Computed values

DFT-r2SCAN gives a neutral Pt vacancy (next to 1 Ge, 2 Pd, 2 Pt and 5 Si) in Pt3PdGeSi3 (space group Pm) (32-atom cell) a density of states within about 0.4 eV of the Fermi level of 0.252 states/eV per atom.
DFT-r2SCAN predicts that Co2LiO4 (space group Imma) has a density of states within about 0.4 eV of the Fermi level of 0.244 states/eV per atom and a largest spin moment on one atom of 2.752 μB.
DFT (LDA) gives TaWSe2Te2 (space group P3m1) a density of states within about 0.4 eV of the Fermi level of 0.427 states/eV per atom.
r2SCAN+rVV10 predicts that a neutral Cr-on-Fe antisite in CrFeB4 (space group P-6m2) (24-atom cell) has a density of states within about 0.4 eV of the Fermi level of 0.350 states/eV per atom.
DFT-r2SCAN predicts that As_Ge in Ru2ThGe2 (space group I4/mmm) (1 out of 10) has a density of states within about 0.4 eV of the Fermi level of 0.424 states/eV per atom.
WC predicts that ZnTiIr2 (space group Fm-3m) has a density of states within about 0.4 eV of the Fermi level of 0.154 states/eV per atom.
RPBE predicts that ordered Nb0.25Ta0.75O2 (space group P4/mmm) (remark: doubtful) has a density of states within about 0.4 eV of the Fermi level of 0.871 states/eV per atom.
DFT-PBEsol predicts that a (11-20)-oriented surface of NiAs-type titanium arsenide (7.2 Å slab) has a density of states within about 0.4 eV of the Fermi level of 0.758 states/eV per atom.
revPBE predicts that neutral O_i in ordered W0.5Mo0.5N (space group P63/mmc) (32 atoms per supercell) (remark: doubtful: the average over energy may be far from the value at the Fermi level itself, and can even change the other way) has a density of states within about 0.4 eV of the Fermi level of 0.347 states/eV per atom.
DFT (LDA) predicts that S_As in AlGaNAs (space group R3m) (1 out of 7) has a density of states within about 0.4 eV of the Fermi level of 0.101 states/eV per atom.
DFT-PBE gives L10 CuAu (space group P4/mmm) a density of states within about 0.4 eV of the Fermi level of 0.303 states/eV per atom.
PBE+D3(BJ) gives neutral V_S (site 2 of 2) in Pt3S2Se4 (space group P3m1) (36 atoms per supercell) a density of states within about 0.4 eV of the Fermi level of 0.265 states/eV per atom.
r2SCAN+D4 gives Zn2LiAu (space group Fm-3m) a density of states within about 0.4 eV of the Fermi level of 0.261 states/eV per atom.
DFT-PBE gives Bi_Cd in CdPbTe2 (space group R-3m) (x_Bi = 14.3%) a density of states within about 0.4 eV of the Fermi level of 0.167 states/eV per atom.
DFT-PBE gives Ni2LaGe2 (space group I4/mmm) a density of states within about 0.4 eV of the Fermi level of 0.719 states/eV per atom.
PBE+D3(BJ) predicts that WNbS4 (space group C2/m) (remark: doubtful) has a density of states within about 0.4 eV of the Fermi level of 0.427 states/eV per atom.
DFT-r2SCAN predicts that Au_Pd in PdTh (space group Pnma) (1 out of 16) has a density of states within about 0.4 eV of the Fermi level of 0.831 states/eV per atom.
PBE+rVV10L predicts that neutral V_Cu in Cu3InO2 (space group R-3m) (24 atoms per supercell) (remark: doubtful) has a density of states within about 0.4 eV of the Fermi level of 0.161 states/eV per atom.
DFT-PBEsol predicts that Zn_Ag (site 3 of 4) in AlAg (space group Pm) (6.25% Zn doping, +1.5% biaxial strain in the (001) plane) (remark: doubtful: differences from other cells or methods may come from unequal k-meshes, smearings or other settings) has a density of states within about 0.4 eV of the Fermi level of 0.337 states/eV per atom.
Measurements on Co2MnSi (Fm-3m) find an ordered moment of 3.57 μB (Heusler, for Mn). DFT (LDA) gives Heusler Co2MnSi (space group Fm-3m) a density of states within about 0.4 eV of the Fermi level of 0.527 states/eV per atom, a spin polarisation near the Fermi level of 21.62 % and a largest spin moment on one atom of 2.841 μB.
DFT-r2SCAN gives diamond cubic tin a density of states within about 0.4 eV of the Fermi level of 0.055 states/eV per atom.
GFN1-xTB (tight binding) gives Cl_S (site 1 of 3) in a sheet of MoNbS3Se (x_Cl = 5.56%) (remark: doubtful: the average over energy may be far from the value at the Fermi level itself, and can even change the other way) a density of states within about 0.4 eV of the Fermi level of 0.519 states/eV per atom.
WC predicts that neutral V_N (next to 4 Hf and 2 Zr) in ordered Hf0.75Zr0.25N (space group I4/mmm) (32 atoms per supercell) has a density of states within about 0.4 eV of the Fermi level of 0.316 states/eV per atom.
SCAN predicts that ordered PtGe0.125Si0.875 (space group Pm) has a density of states within about 0.4 eV of the Fermi level of 0.236 states/eV per atom.
DFT (LDA) predicts that TaMoTe4 (space group P-6m2) (remark: doubtful: the average over energy may be far from the value at the Fermi level itself, and can even change the other way) has a density of states within about 0.4 eV of the Fermi level of 0.447 states/eV per atom.
DFT-PBEsol predicts that Si4CGe3 (space group Amm2) has a density of states within about 0.4 eV of the Fermi level of 0.152 states/eV per atom.
DFT-PBE predicts that Ga_Ge (site 1 of 4) in NiPd2CoGe4 (space group Pm) (x_Ga = 25%) has a density of states within about 0.4 eV of the Fermi level of 0.421 states/eV per atom.
rev-vdW-DF2 gives neutral V_C in yttrium nickel borocarbide (space group I4/mmm) (30 atoms per supercell) a density of states within about 0.4 eV of the Fermi level of 0.408 states/eV per atom.
DFT-r2SCAN gives Zr_Hf (site 1 of 3) in TiHf5N6 (space group P4/mmm) (x_Zr = 10%) a density of states within about 0.4 eV of the Fermi level of 0.320 states/eV per atom.
DFT-PBEsol predicts that NiCaH3 (space group Pm-3m) has a density of states within about 0.4 eV of the Fermi level of 0.167 states/eV per atom.
DFT-PBEsol predicts that NbVN2 (space group P-6) has a density of states within about 0.4 eV of the Fermi level of 0.240 states/eV per atom.
DFT-PBEsol predicts that Ge substituting for Si (next to 6 Co, 1 Ru and 6 Si) in Co3RuSi4 (space group R3) (1 in 16) has a density of states within about 0.4 eV of the Fermi level of 0.518 states/eV per atom, a spin polarisation near the Fermi level of -23.54 %, a net spin moment of the cell of 3.386 μB and a largest spin moment on one atom of 0.279 μB.